With revPBE+D3(BJ), we obtain for the (10-10) surface of delafossite CuInO2 (R-3m) (3.9 Å film) (remark: doubtful: it includes the strain energy of another functional's geometry) a surface formation energy of 1.5 J m⁻².
With SevenNet-l3i5 (machine-learned potential), we obtain for the (010) surface of ZnWO4 (P2/c) (5.8 Å film) a surface formation energy of 0.3 J m⁻².
With revPBE, we obtain for the (110) face of TiSiO4 (titanium orthosilicate) (I4_1md) (4.4 Å thin film) (remark: doubtful: it includes the strain energy of another functional's geometry) a surface formation energy of 0.5 J m⁻².
With DFT (PBE), we obtain for the (100) ordered Si0.5Ge0.5O2 surface (P-42_1m) (8.7 Å thin film) a surface formation energy of 0.8 J m⁻².
With DFT (r2SCAN), we obtain for the (11-20) ordered HgSe0.5Te0.5 surface (R3m) (4.6 Å thin film) a surface formation energy of 0.1 J m⁻².
Calculations on the (110) PbSn4Se5 surface (I4/mmm) (6.0 Å thin film) with PET-OMat-S (machine-learned potential) yield a surface formation energy of 0.1 J m⁻².
Calculations on the (11-20) ZrNbC2 surface (R-3m) (9.6 Å thin film) with DFT (PBEsol) yield a surface formation energy of 3.4 J m⁻².
With DFT (PBE), we obtain for the (110) Sc2InN3 surface (I4/mmm) (9.2 Å thin film) a surface formation energy of 0.9 J m⁻².